First-principles data

## In5N2As3 in R3m, at 3 GPa
PBEsol results
mean density of states in a window of roughly ±0.2 eV centred on EF: 0.108 states/eV per atom

## Sc3Se2S2 in C2/m, +2% biaxial strain in the (001) plane
HSE06 results
mean atomic volume: 22 Å^3/atom

## Sr2TiRuO6 in I4/m, at 5 GPa
PBEsol results
remark: without LO-TO splitting
highest optical phonon frequency at Γ: 832 cm⁻¹

## TiNiPd2 in P4/mmm
HISS results
calculated electronic band gap: 0.0 eV